{"formula": "tetragonal La4SnSe3", "sg": "I4/mmm, no. 139", "xc": "r2SCAN", "formation energy from the elements [eV atom⁻¹]": -1.96}
{"formula": "Ta2MoS4Se2", "sg": "P-6m2", "xc": "r2SCAN+rVV10", "formation energy from the elements [eV atom⁻¹]": -1.08}
{"formula": "Pb4O2TeSe", "sg": "Amm2", "xc": "r2SCAN+rVV10", "remark": "doubtful: it includes the strain energy of another functional's geometry", "formation energy from the elements [eV atom⁻¹]": -0.78}
{"formula": "triclinic CrGe2F6", "sg": "P-1, no. 2", "xc": "r2SCAN+rVV10", "remark": "doubtful: it includes the strain energy of another functional's geometry", "formation energy from the elements [eV atom⁻¹]": -2.36}
{"formula": "orthorhombic Ti2MnPt2CoAl2", "sg": "C222, no. 21", "case": "C222-ordered", "xc": "r2SCAN", "remark": "doubtful", "formation energy from the elements [eV atom⁻¹]": -0.80}
{"formula": "monoclinic Ag2CdSiSe2Te2", "sg": "C2, no. 5", "xc": "r2SCAN", "formation energy from the elements [eV atom⁻¹]": -0.32}
{"formula": "hexagonal Zr5As4", "sg": "P63/mcm, no. 193", "xc": "optB88-vdW", "remark": "doubtful: it includes the strain energy of another functional's geometry", "formation energy from the elements [eV atom⁻¹]": -0.98}
{"formula": "trigonal MgZn5S6", "sg": "P3m1, no. 156", "xc": "PBEsol", "formation energy from the elements [eV atom⁻¹]": -0.91}
{"formula": "Sn8Ge3C5", "sg": "Pm", "xc": "r2SCAN", "formation energy from the elements [eV atom⁻¹]": 0.70}
{"formula": "rhombohedral MnB2SiO6", "sg": "R-3, no. 148", "xc": "RPA@r2SCAN", "formation energy from the elements [eV atom⁻¹]": -2.63}
{"formula": "cubic TaIr", "sg": "Pm-3m, no. 221", "xc": "r2SCAN", "formation energy from the elements [eV atom⁻¹]": -0.30}
{"formula": "orthorhombic ordered NbPtGe0.5Si0.5", "sg": "Pmc21, no. 26", "xc": "LDA", "remark": "doubtful: it includes the strain energy of another functional's geometry", "formation energy from the elements [eV atom⁻¹]": -0.71}